{"compound": "SnCdSb2", "space_group": "R3m, No. 160", "method": "PET-OMAD-S (machine-learned potential)", "remark": "without LO-TO splitting", "highest zone-center phonon [cm-1]": 186}
{"compound": "SnSi2CGe2", "space_group": "Imm2", "method": "PET-MAD-S 1.6 (machine-learned potential)", "remark": "without LO-TO splitting", "highest zone-center phonon [cm-1]": 764}
{"compound": "PtNiGeSi", "space_group": "P21/m", "method": "PET-OMat-S (machine-learned potential)", "remark": "without LO-TO splitting", "highest zone-center phonon [cm-1]": 347}
{"compound": "Hf2N2ClBr", "space_group": "R3m, No. 160", "method": "MACE-MPA-0+D3(BJ) (machine-learned potential)", "remark": "without LO-TO splitting", "highest zone-center phonon [cm-1]": 598}
{"compound": "Co3PdGe4", "space_group": "C2/m", "method": "MACE-MPA-0 (machine-learned potential)", "remark": "without LO-TO splitting", "highest zone-center phonon [cm-1]": 252}
{"compound": "ZrMoN2", "space_group": "P-6m2", "method": "PET-OMAD-S (machine-learned potential)", "remark": "without LO-TO splitting", "highest zone-center phonon [cm-1]": 619}
{"compound": "Pb4Pt", "space_group": "Ccce, No. 68", "method": "MACE-MPA-0 (machine-learned potential)", "remark": "without LO-TO splitting", "highest zone-center phonon [cm-1]": 97}
{"compound": "In3NPAs", "space_group": "Cm, No. 8", "method": "DFT-PBE", "remark": "without LO-TO splitting", "highest zone-center phonon [cm-1]": 476}
{"compound": "CdLaCsN2", "space_group": "Cmc2_1, No. 36", "method": "DFT-PBEsol", "remark": "without LO-TO splitting", "highest zone-center phonon [cm-1]": 501}
{"compound": "Nb2GeSe", "space_group": "Imm2, No. 44", "method": "PET-MAD-S 1.6 (machine-learned potential)", "remark": "without LO-TO splitting", "highest zone-center phonon [cm-1]": 297}
{"compound": "Sn2Cd2Ni3", "space_group": "C2/m, No. 12", "method": "MACE-MPA-0 (machine-learned potential)", "remark": "without LO-TO splitting", "highest zone-center phonon [cm-1]": 220}
{"compound": "NbTi2ZrN4", "space_group": "R3m, No. 160", "method": "DFT-PBEsol", "remark": "without LO-TO splitting", "highest zone-center phonon [cm-1]": 575}
{"compound": "Al4GaP3Sb2", "space_group": "R3m, No. 160", "method": "SevenNet-0+D3(BJ) (machine-learned potential)", "remark": "without LO-TO splitting", "highest zone-center phonon [cm-1]": 443}
{"compound": "C", "space_group": "R-3m, No. 166", "system": "two-dimensional (2D) nanosheet, 4-layer slab", "method": "r2SCAN+rVV10", "remark": "doubtful; without LO-TO splitting", "highest zone-center phonon [cm-1]": 1604}
{"compound": "NiCoB2", "space_group": "Pmn2_1, No. 31", "method": "MACE-MPA-0 (machine-learned potential)", "remark": "without LO-TO splitting", "highest zone-center phonon [cm-1]": 678}
{"compound": "beta-Sn3N4", "space_group": "P6_3/m, No. 176", "method": "DFT-PBEsol", "remark": "without LO-TO splitting", "highest zone-center phonon [cm-1]": 764}
{"compound": "Si3GeSn2", "space_group": "P3m1, No. 156", "method": "DFT-PBE", "remark": "without LO-TO splitting", "highest zone-center phonon [cm-1]": 441}
{"compound": "Sn2AuPd2Ag", "space_group": "P-3m1, No. 164", "method": "DFT-PBEsol", "remark": "without LO-TO splitting", "highest zone-center phonon [cm-1]": 171}
{"compound": "MoTaN2", "space_group": "P-3m1, No. 164", "method": "SevenNet-0 (machine-learned potential)", "remark": "without LO-TO splitting", "highest zone-center phonon [cm-1]": 816}
{"compound": "Ga2InScO6", "space_group": "P-3m1, No. 164", "method": "DFT-PBEsol", "remark": "without LO-TO splitting", "highest zone-center phonon [cm-1]": 664}
{"compound": "ordered In0.5Ga0.5Sb", "space_group": "P3m1, No. 156", "method": "MACE-MPA-0 (machine-learned potential)", "remark": "without LO-TO splitting", "highest zone-center phonon [cm-1]": 194}
{"compound": "GaAlNP", "space_group": "P3m1", "method": "DFT-PBEsol", "remark": "without LO-TO splitting", "highest zone-center phonon [cm-1]": 668}
{"compound": "InNi2Sb", "space_group": "Pmn2_1, No. 31", "method": "PET-OMat-S (machine-learned potential)", "remark": "doubtful: it relaxed to a cell whose proportions differ from the given one's by over 8%; without LO-TO splitting", "highest zone-center phonon [cm-1]": 221}
{"compound": "Bh PtCo", "method": "MACE-MPA-0 (machine-learned potential)", "remark": "without LO-TO splitting", "highest zone-center phonon [cm-1]": 227}